DFT results

Task: estimate the PBEsol on r2SCAN geometries result for the recoil ejection of TiO from the surface of initially bare TiN(100) slab with O in place of N at 2.8 per nm² (outward-normal kick to the whole TiO group incl. shared ligands, 3 Ti-N, 1 Ti-O and 4 O-Ti bonds to the surface, Ti 0.22 Å below the highest atom, 0.71 nm² cell, 0 K) (remark: not checked against measurements).
Answer: energy cost of removing a neutral TiO group with both fragment and surface held rigid 12.58 eV

Task: estimate the r2SCAN ΔSCF on HSE06 geometries result for an N atom (bonded to 1 H at 1.01 Å, 1 Al at 1.91 Å and 2 Ga at 1.96 to 1.97 Å; bonded to the added H; 6.1 Å into the Al0.25Ga0.75N from the interface at the N face (000-1) of Al0.25Ga0.75N) at interstitial H (charge +1; 5.1 Å into the Al0.25Ga0.75N from the interface at the N face (000-1) of Al0.25Ga0.75N) in a stack of Si3N4/Al0.25Ga0.75N stack with interfaces on the polar Al0.25Ga0.75N faces (remark: atoms' shifts narrowly missed their lab check; one small model of the interface).
Answer: N 1s core-level shift relative to the same atom in the defect-free structure 1.39 eV

Q: What does DFT-r2SCAN give for an O atom (bonded to 1 In and 3 Zn; to 1 In and 2 Zn without the defect; 2.70 Å from the defect) at interstitial H (charge -1; as a hydroxyl; nearest metals Ga at 2.3 Å, Zn at 2.4 Å, Zn at 2.7 Å, In at 2.8 Å and Ga at 2.8 Å) in amorphous phase of In-Ga-Zn-O with 1:3:2 cation stoichiometry (remark: not checked against measurements; a learned potential made the glass; metals trap two of the electrons, and in HSE06 such forms are almost never as stable as charge +1; includes a lasting rearrangement of the glass; without the cell's charged background, about 0.2 eV higher per unit of positive charge; with the core hole its sign may differ)?
A: The initial-state ΔBE(O 1s) vs. the O mean in the defect-free film is 0.02 eV and the initial-state contribution to the O 1s binding energy shift, referenced to the same atom with no defect present is 0.41 eV.

Task: estimate the r2SCAN+rVV10 result for the Mg_Ga–Hf_Ga complex at a (21-30)-oriented 180° domain wall in wurtzite-phase GaN (IDB* model, kink interval 2½ cells, step mechanism: kink motion, charge: 0, sites: (0.333, 0.667, 0) and (-0.667, -0.333, 0) in nonpolar parent cell coordinates, wall area per defect: 87 Å²).
Answer: shortest bond length of Hf in the energetically favoured domain 1.99 angstrom and net atomic charge of Hf from Bader analysis, preferred domain 2.33 e

Task: estimate the r2SCAN+rVV10 result for the band of the O-H stretch of OH bonded to Ga (one mode per cell) at the reacting site before the step O-HfCl3* + H2O → O-HfCl2(OH)* + HCl (earlier: HfCl4 binds at O-H and loses Cl as HCl) on amorphous InGaZnO4 slab bearing 6.9 OH per square nanometer of surface (supercell cross-section 1.2 nm²) (remark: such values missed their lab check in r2SCAN+rVV10; one small patch, and a learned potential made the glass; other bonds also changed, which the equation doesn't show).
Answer: wave number (harmonic) 3800 1/cm, anharmonicity-corrected wavenumber (Morse model) 3614 1/cm and vibrational wavenumber in the harmonic approximation with hydrogen exchanged for deuterium 2766 1/cm

Q: What does optB86b-vdW on r2SCAN geometries give for the Pt_i defect in molybdenum phosphide (MoP) in P-6m2, no. 187 (remark: not checked against measurements)?
A: The E_sol(Pt) vs. bulk Pt is 5.49 eV.

Q: What does optB88-vdW//rev-vdW-DF2 give for the elementary step C2H5* → CH3* + CH2* on CoSi2(110) with mixed Co/Si termination (remark: not checked against measurements)?
A: The ΔE_rxn (species adsorbed separately) is -0.21 eV.

Task: estimate the ωB97M-V/SMD//B3LYP-D4 result for the second intermediate in the aqueous oxidation of the Si-Si bond of Si(SiH3)F2-SiH3 (a cluster model of silicon) by HO2⁻ (1 further explicit water, etchant at 1 mol/L, multistep oxidation; at this point: with the bond whole).
Answer: Wiberg index of the scissile Si–Si bond to the leaving group 0.89, intrinsic atomic orbital partial charge on the central silicon atom 1.10 e and net atomic charge of the leaving Si from IAO population analysis 0.49 e

Task: estimate the HSE06 on r2SCAN+rVV10 geometries result for tetragonal (P42/nmc) Hf0.5Zr0.5O2 with Y on 12.5% of the cation sites and W on 6.25% of the cation sites (stress-free, one quasi-random Hf13Zr13Y4W2O64 cell) (remark: not checked against measurements; the tetragonal cell is distorted, and is tetragonal only on average).
Answer: theoretical E_gap (counting any defect levels) 4.4 eV

Task: estimate the RPBE on r2SCAN geometries result for one impact of a neutral 50 eV Ar atom on reconstructed β-Si3N4(0001) surface, free of adsorbates (75° from the surface normal, b = 1.55 Å from N (0.5 Å below top) and b = 1.64 Å from Si (0.9 Å below top), T_slab = 0 K, at the peak-force instant of the projectile) (remark: not checked against measurements; one trajectory, not a mean).
Answer: potential energy relative to the slab at rest and the projectile at infinity 5.39 eV

Task: estimate the optB88-vdW//rev-vdW-DF2 result for the reaction Al(dmap)Cl* → AlCl* + dmap* on Al/Cu-terminated θ-CuAl2(101) (dmap: 1-dimethylamino-2-propoxide) (remark: this method puts whole depositions too far uphill).
Answer: ΔE_rxn (species adsorbed separately) 0.66 eV

Task: estimate the r2SCAN ΔSCF on r2SCAN+rVV10 geometries result for a C atom (in C11H10Co2O5; bonded to 2 C and 2 Co) of the adsorbed product of the step CCTBA → CO* + C11H10Co2O5* (CCTBA dissociates at its Co-C bond) on clean α-Al2O3(0001) (areal coverage of 0.73 per square nanometer) (remark: its lab check passed, but had no case like this; the product may have lower forms).
Answer: C 1s core-level binding energy (CLBE, from the surface's pre-adsorption vacuum level, aligned to one measured peak) 289.65 eV

Q: What does optB88-vdW//rev-vdW-DF2 give for the reaction CH3CH(CH3)OH* → CH3CH(CH2)OH* + H* on Ru(0001) precovered with 1.3 hfac per nm² (1.59 nm² cell, hfac: hexafluoroacetylacetonate) (remark: the same calculation in rev-vdW-DF2 missed its lab check on clean surfaces' barriers)?
A: The reaction barrier measured from the adsorbed reactant is 0.71 eV.

Task: estimate the DFT-PBEsol result for the band of the Hf-O stretch of OH bonded to two Hf (one mode per cell) at the reacting site before the step O-H* + O-HfCl3* → (O)2HfCl2* + HCl (earlier: HfCl4 binds at O-H and loses Cl as HCl) on amorphous HfO2 slab bearing 6.7 OH per square nanometer of surface (supercell cross-section 1.2 nm²) (remark: such values missed their lab check in r2SCAN+rVV10; one small patch, and a learned potential made the glass; less sure, as it couples to atoms that were held).
Answer: wave number (harmonic) 534 1/cm

Q: What does PBE0-D3(BJ)//ωB97X-D3(BJ) give for the reactant complex of the gas-phase abstraction Cu(P(CH3)3)(acac) + NH2 → Cu(CH3C(O)CHC(CH2)O)(P(CH3)3) + NH3 (doublet; acac: acetylacetonate) (remark: not checked against measurements)?
A: The ΔH(298 K) relative to separated reactants is -109.6 kJ mol⁻¹.

Task: estimate the HSE06 on r2SCAN geometries result for the metal atom (of those within 4 Å) whose 1s level changes most at an O vacancy (charge +2) in amorphous phase of In-Ga-Zn-O with 2:1:3 cation stoichiometry (remark: such values missed their lab check; a learned potential made the glass; some sites include a lasting rearrangement of the glass).
Answer: average absolute value of e²qQ/h (C_Q) for ⁶⁷Zn at 17 such sites occupied by zinc 34.6 MHz, unsigned ⁶⁷Zn QCC (C_Q), min. over 17 Zn sites 16.5 MHz, largest absolute ⁶⁷Zn quadrupole coupling constant C_Q among 17 sites occupied by Zn 58.8 MHz, spread (1 s.d.) in the absolute value of the nuclear quadrupole coupling constant C_Q of ⁶⁷Zn among 17 sites where the atom is zinc 14.0 MHz, ⁶⁷Zn NQCC magnitude abs(C_Q), averaged over the 5 sites where it is bonded to 3 O 49.9 MHz and ⁶⁷Zn NQCC magnitude abs(C_Q), averaged over the 11 sites where it is bonded to 4 O 29.2 MHz

Q: What does r2SCAN on r2SCAN+rVV10 geometries give for an N atom (in C8H21N2Si; bonded to H, C and Si) of reacted SiH2(NHtBu)2 (split into C8H21N2Si (on O) and H (on Mo)) on p(2×1)-O/Mo(110) (0.5 ML, threefold hollow) (areal coverage of 0.55 per square nanometer) (remark: other products may be lower)?
A: The atoms-in-molecules (AIM) charge on N in the ground state is -1.62 e, the Q_Bader of N (final state, incl. core-hole charge) is -1.38 e and the number of electrons gained by the adsorbate on core-hole formation from Bader analysis, which overestimates the charge transfer is 0.25.

Task: estimate the DFT-r2SCAN result for an In atom (neighbours O at 2.12, 2.12, 2.18, 2.19, 2.22 and 2.23 Å; nearest metal Ga at 3.14 Å; 2.6 Å from the defect) at interstitial H (charge +1; as a hydroxyl; nearest metals Ga at 2.5 Å, In at 2.6 Å, In at 2.8 Å, In at 2.8 Å and In at 3.1 Å) in amorphous phase of In-Ga-Zn-O with 2:3:1 cation stoichiometry (remark: not checked against measurements; a learned potential made the glass; without the cell's charged background, about 0.2 eV higher per unit of positive charge; with the core hole its sign may differ).
Answer: initial-state ΔBE(In 1s) vs. the In mean in the defect-free film 0.04 eV and initial-state contribution to the In 1s binding energy shift, referenced to the same atom with no defect present 0.34 eV

Task: estimate the r2SCAN on HSE06 geometries result for C on O's site next to Ga on Zr's site in monoclinic ZrO2 in P21/c (charge 0, spin 1/2, on the O site with 3 Zr at a mean 2.09 Å, about C1 symmetry, nucleus: Zr with 7 O at 2.05 to 2.30 Å and 1 C at 2.76 Å, 2.76 Å from the atom with the most spin) (remark: this charge is never the stable one; the isotropic part is numerically unsure by about 3 MHz; the isotropic part lacks core polarization; in a test radical the isotropic part was over 25% off the all-electron value).
Answer: isotropic component of the ⁹¹Zr hyperfine tensor 12.7 MHz

Task: estimate the rev-vdW-DF2 result for HfHCp adsorbed on Hf/N-terminated HfN(100).
Answer: total net Bader charge summed over the adsorbate atoms -0.20 e, ΔΦ upon adsorption (1 adsorbate per 1.03 nm²) 0.26 eV and top harmonic vibrational frequency of the adsorbed species 3151 1/cm

Task: estimate the PBEsol on HSE06 geometries result for the (Be_Ga + Ge_Ga) complex in β-gallium oxide (defect charge +1, S = 1/2, Ga positions (4 × O, d_avg = 1.84 Å) and (4 × O, d_avg = 1.84 Å), ~C1 point symmetry).
Answer: total spin-up minus spin-down population of the Be atoms -0.01 electrons, total spin-up minus spin-down population of the Ga atoms -0.01 electrons, total spin-up minus spin-down population of the Ge atoms 0.00 electrons and total spin-up minus spin-down population of the O atoms 1.02 electrons

Q: What does r2SCAN+rVV10 give for the reaction BH3(g) → BH2* + H* (dissociative adsorption) at two bonded surface atoms (bare C and bare C) on otherwise H-passivated C(110) diamond surface (periodic surface cell, 1.07 nm²) (remark: this method missed its lab check on barriers)?
A: The activation energy from the adsorbed state is 0.09 eV, the apparent barrier referenced to separated reactants is -1.40 eV and the activation energy for the back reaction is 1.70 eV.

Task: estimate the DFT-PBEsol result for the band of the Si-O stretch of OH bonded to Hf and Si (one mode per cell) at the reacting site after the step Hf-O-H* + HfCl4 → Hf-O-HfCl3* + HCl (earlier: HfCl4 binds at O-H and loses Cl as HCl, then H2O replaces the grafted group's Cl with OH, releasing HCl (three times)) on (101) surface of α-cristobalite SiO2 with 4.9 Q³ silanols/nm² (supercell cross-section 1.6 nm²) (remark: the product may have lower forms).
Answer: d_avg of the bonds involved in the stretching mode 1.693 angstrom

Q: What does ωB97X-D3(BJ) give for the reactant complex of the gas-phase abstraction Pt(MeCp)(CH3)3 + Br → Pt(cyclo[C(CH2)CHCHCHCH])(CH3)3 + HBr (spin-1/2 state)?
A: The S_rel (298 K, 1 bar, separated reactants as zero) is -112.6 J/(mol K), the d(Pt–Br) of the additional bond between the reactants is 2.50 angstrom, the Mayer bond order of the extra platinum–bromine bond connecting the two reactant fragments is 0.65, the sum of Hirshfeld charges on the atoms of the first reactant is 0.37 e and the net spin population on the first reactant fragment is 0.97.